Formula  Case  Theory  Remark  Energy above the average of the two neighbouring charge states (positive values indicate a form that is never stable) [eV]
low-density amorphous InGaZnO4 (4.75 g/cm³)  O vacancy (charge +1; the missing O was bonded to 2 In, 1 Ga and 1 Zn; nearest metals Ga at 2.1 Å, In at 2.1 Å, Zn at 2.6 Å, In at 2.6 Å and Zn at 3.5 Å)  HSE06  not checked against measurements; a learned potential made the glass  0.25